crystal	space group	case	functional	remark	result
α-alumina	-	(Zn(Al) + La(Al)) complex, charge 0, spin 1/2, about C1 symmetry, nucleus: O with 3 Al at 1.85 to 1.97 Å, with the most spin	r2SCAN on HSE06 geometries	in a test radical the isotropic part was over 25% off the all-electron value	isotropic ¹⁷O hyperfine coupling a -86.2 MHz; axial ¹⁷O hyperfine coupling b (A∥ = a + 2b) -81.8 MHz
monoclinic ZrO2	P21/c	Ge on Zr's site next to N on O's site, charge 0, spin 1/2, on the O site with 3 Zr at a mean 2.09 Å, about C1 symmetry, nucleus: O with 3 Zr at 2.05 to 2.17 Å, 2.81 Å from the atom with the most spin	DD-PBE0 on HSE06 geometries	this charge is never the stable one	isotropic ¹⁷O hyperfine coupling a -10.3 MHz; axial ¹⁷O hyperfine coupling b (A∥ = a + 2b) -5.35 MHz; quadrupole coupling eQVzz/h of ¹⁷O 0.74 MHz; net spin on the atom (in its Voronoi cell) 0.032 electrons
ferroelectric orthorhombic hafnium oxide	-	(Hᵢ + La(Hf)) complex, charge -1, spin 1/2, about C1 symmetry, nucleus: O with 4 Hf at 2.13 to 2.23 Å and 1 H at 2.30 Å, 2.3 Å from the atom with the most spin	DD-PBE0 on HSE06 geometries	this charge is never the stable one; the electron may be partly the host's own	isotropic ¹⁷O hyperfine coupling a -14.5 MHz; axial ¹⁷O hyperfine coupling b (A∥ = a + 2b) -6.15 MHz; quadrupole coupling eQVzz/h of ¹⁷O -1.36 MHz; net spin on the atom (in its Voronoi cell) 0.035 electrons
ordered Hf₀.₅Zr₀.₅O₂	Pc, no. 7	(Ti(Hf) + La(Hf)) complex, polar orthorhombic phase, Hf and Zr in alternate (001) planes, charge 0, spin 1/2, about C1 symmetry, nucleus: O with 1 Hf at 2.13 Å, 1 Ti at 2.16 Å, 1 O at 2.23 Å and 1 Zr at 2.26 Å, with the most spin	PBEsol on HSE06 geometries	a lower, rearranged state exists	isotropic ¹⁷O hyperfine coupling a -37.4 MHz; axial ¹⁷O hyperfine coupling b (A∥ = a + 2b) -77.6 MHz; quadrupole coupling eQVzz/h of ¹⁷O -6.96 MHz; net spin on the atom (in its Voronoi cell) 0.506 electrons